{"formula": "Co3Pt3Al2", "sg": "Fmmm, #69", "case": "spins ferromagnetic", "xc": "LDA", "density of states within about 0.4 eV of the Fermi energy [states/eV per atom]": 1.140, "spin polarisation in the vicinity of the Fermi level [%]": -57.43, "largest atomic spin magnetic moment [Bohr magnetons]": 1.409}
{"formula": "VRu2TaO8", "sg": "Cmm2, #35", "case": "on the lattice of VNb2TaO8", "xc": "LAK", "density of states within about 0.4 eV of the Fermi energy [states/eV per atom]": 0.373, "spin polarisation in the vicinity of the Fermi level [%]": -22.54, "largest atomic spin magnetic moment [Bohr magnetons]": 1.199}
{"formula": "HfZrSi3Ge", "sg": "Cm, #8", "case": "on the lattice of HfTiSi3Ge", "xc": "optB88-vdW", "density of states within about 0.4 eV of the Fermi energy [states/eV per atom]": 0.260}
{"formula": "YBCO (YBa2Cu3O7)", "case": "+0.75% shear strain between [010] and [100]", "xc": "r2SCAN", "density of states within about 0.4 eV of the Fermi energy [states/eV per atom]": 0.246, "E_strain [meV per atom]": 0.222, "shearing stress (τ) [GPa]": 0.722}
{"formula": "W2Mo2Ge3Si5", "sg": "Pm, #6", "xc": "LDA", "density of states within about 0.4 eV of the Fermi energy [states/eV per atom]": 0.173}
{"formula": "Ba4Mg2In2Si3Ge", "sg": "Fmm2", "case": "-1% uniaxial strain along [001]", "xc": "optB88-vdW", "density of states within about 0.4 eV of the Fermi energy [states/eV per atom]": 0.456}
{"formula": "Ba", "sg": "Im-3m", "xc": "PBEsol", "density of states within about 0.4 eV of the Fermi energy [states/eV per atom]": 1.393, "free-carrier plasma energy averaged over all directions [eV]": 3.027, "⟨ρλ⟩ (orientational average) [10⁻¹⁶ Ω m²]": 22.87}
{"formula": "InVSe4", "sg": "P2_1/c, #14", "case": "spins ferromagnetic", "xc": "PBE", "density of states within about 0.4 eV of the Fermi energy [states/eV per atom]": 0.508, "spin polarisation in the vicinity of the Fermi level [%]": 12.60, "largest atomic spin magnetic moment [Bohr magnetons]": 1.506}
{"formula": "HfCoNiSi2", "sg": "F222, #22", "case": "F222 order", "xc": "PBE", "density of states within about 0.4 eV of the Fermi energy [states/eV per atom]": 0.654, "energy difference ΔE with respect to the I-4m2 ordered configuration [meV per atom]": -5.743}
{"formula": "LaOs4Sb12", "sg": "Im-3", "xc": "r2SCAN", "remark": "doubtful", "density of states within about 0.4 eV of the Fermi energy [states/eV per atom]": 0.314}
{"formula": "Pd2Co3Si10", "sg": "R-3m, #166", "xc": "r2SCAN", "density of states within about 0.4 eV of the Fermi energy [states/eV per atom]": 0.235}
{"formula": "In2AlN2As", "sg": "Pm, #6", "case": "+1.6% biaxial strain in the (010) plane, other dimensions held", "xc": "r2SCAN", "density of states within about 0.4 eV of the Fermi energy [states/eV per atom]": 0.112}
{"formula": "V3O4", "sg": "Fd-3m", "xc": "rev-vdW-DF2", "density of states within about 0.4 eV of the Fermi energy [states/eV per atom]": 0.874, "spin polarisation in the vicinity of the Fermi level [%]": 34.11, "largest atomic spin magnetic moment [Bohr magnetons]": 1.589}
{"formula": "Y3Pt2Ga9", "sg": "Immm, #71", "case": "-0.5% biaxial strain in the (100) plane", "xc": "PBEsol", "density of states within about 0.4 eV of the Fermi energy [states/eV per atom]": 0.329}
{"formula": "Cu3PS4", "sg": "Pc", "xc": "r2SCAN", "density of states within about 0.4 eV of the Fermi energy [states/eV per atom]": 0.456, "energy difference ΔE with respect to the Pmn21 ordered configuration [meV per atom]": 147.9}
{"formula": "RuNiAl2", "sg": "Pmmm", "case": "P4/mmm order with 33% unlike pairs", "xc": "vdW-DF-cx", "density of states within about 0.4 eV of the Fermi energy [states/eV per atom]": 0.373, "energy difference ΔE with respect to the Cmmm ordered configuration [meV per atom]": 22.29}
{"formula": "NbPt3S6Se2", "sg": "P2/m, #10", "xc": "r²SCAN+rVV10", "remark": "doubtful", "density of states within about 0.4 eV of the Fermi energy [states/eV per atom]": 0.333}
{"formula": "Tl8TeS3Se4", "sg": "P3m1", "case": "on the lattice of In8TeS3Se4", "xc": "r²SCAN+D3(BJ)", "density of states within about 0.4 eV of the Fermi energy [states/eV per atom]": 0.065}
{"formula": "V2SSe3", "sg": "P-3m1, #164", "xc": "PBE+D3(BJ)", "density of states within about 0.4 eV of the Fermi energy [states/eV per atom]": 0.478, "spin polarisation in the vicinity of the Fermi level [%]": -15.09, "Hill-averaged shear modulus GH [GPa]": 27.61, "Young's modulus (Voigt–Reuss–Hill average) [GPa]": 69.67, "single-crystal elastic constant C11 [GPa]": 150.7, "single-crystal elastic constant C12 [GPa]": 42.37}
{"formula": "Zr2SSeTe2", "sg": "P3m1, #156", "xc": "PBE", "density of states within about 0.4 eV of the Fermi energy [states/eV per atom]": 0.268}
{"formula": "TiNbC2", "sg": "P4/mmm, #123", "xc": "r2SCAN", "density of states within about 0.4 eV of the Fermi energy [states/eV per atom]": 0.305, "energy difference ΔE with respect to the R-3m ordered configuration [meV per atom]": -0.756}
{"formula": "PtNi3Si4", "sg": "Pm, #6", "case": "-0.8% biaxial strain in the (001) plane", "xc": "PW91", "density of states within about 0.4 eV of the Fermi energy [states/eV per atom]": 0.280}
{"formula": "CaMg4Y", "sg": "P-6m2, #187", "case": "-1.6% biaxial strain in the (0001) plane", "xc": "PBEsol", "density of states within about 0.4 eV of the Fermi energy [states/eV per atom]": 0.831, "E_strain [meV per atom]": 3.533, "mean biaxial stress (tension positive) [GPa]": -1.357}
{"formula": "FePtPdNi", "sg": "Pmm2, #25", "case": "+2.4% biaxial strain in the (001) plane", "xc": "PBE", "density of states within about 0.4 eV of the Fermi energy [states/eV per atom]": 0.989, "spin polarisation in the vicinity of the Fermi level [%]": -54.98, "largest atomic spin magnetic moment [Bohr magnetons]": 3.194, "E_strain [meV per atom]": 9.506, "mean biaxial stress (tension positive) [GPa]": 4.569}
{"formula": "Mn3GaN", "sg": "P4/mmm, #123", "case": "on the lattice of Mn3NiN", "xc": "AM05", "remark": "doubtful: the cells may be in different spin or electronic states, so their differences needn't come from the stated change", "density of states within about 0.4 eV of the Fermi energy [states/eV per atom]": 0.959, "largest atomic spin magnetic moment [Bohr magnetons]": 1.673, "experiment": "unstrained Mn3GaN (cubic, Pm-3m): ordered moment 2.34 μB (for Mn, 4.2 K)"}
{"formula": "Au9In2Sn", "sg": "P-3m1, #164", "xc": "WC", "density of states within about 0.4 eV of the Fermi energy [states/eV per atom]": 0.314}
{"formula": "Cr6AlSiC4", "sg": "P-6m2, #187", "xc": "PBE", "density of states within about 0.4 eV of the Fermi energy [states/eV per atom]": 0.961, "spin polarisation in the vicinity of the Fermi level [%]": 25.84, "largest atomic spin magnetic moment [Bohr magnetons]": 1.244}
{"formula": "Cu2SSe", "sg": "P3m1, #156", "xc": "BLYP", "density of states within about 0.4 eV of the Fermi energy [states/eV per atom]": 0.395}
{"formula": "TaNb3Se8", "sg": "P2/m, #10", "case": "+1.5% biaxial strain in the (100) plane", "xc": "MS2", "density of states within about 0.4 eV of the Fermi energy [states/eV per atom]": 0.637}
{"formula": "Sr3Ti2NbO9", "sg": "P4/mmm, #123", "xc": "rev-vdW-DF2+U", "density of states within about 0.4 eV of the Fermi energy [states/eV per atom]": 0.178}
{"formula": "HfZr3S8", "sg": "C2/m, #12", "xc": "PBEsol", "density of states within about 0.4 eV of the Fermi energy [states/eV per atom]": 0.242}
{"formula": "TaW3Se8", "sg": "Pmm2, #25", "case": "-1.5% biaxial strain in the (010) plane", "xc": "PBE+D3(BJ)", "remark": "doubtful", "density of states within about 0.4 eV of the Fermi energy [states/eV per atom]": 0.271}